First-principles data

When a (112) slab of GdNiO$_3$ (gadolinium nickelate) (No. 62) is calculated with r2SCAN, the E$_{surf}$ is 1.4 J/m^2.

When a (001) slab of RbAgIn$_2$Zr$_2$F$_{16}$ (No. 2) is calculated with r2SCAN, the E$_{surf}$ is 0.4 J/m^2.